First-principles data

- OH-terminated α-cristobalite SiO2(101) with 4.9 single Si-OH groups per nm², band of the Si-O stretch of OH bonded to Si (mixed with the motion of the slab's own bonds; 2 modes per cell) at the reacting site before the step O-HfBr3* + H → O-HfBr2* + HBr (earlier: HfBr4 binds at O-H and loses Br as HBr), A_cell = 1.6 nm²: PBEsol (remark: not checked against measurements) infrared intensity per cell for polarization perpendicular to the surface 31 km/mol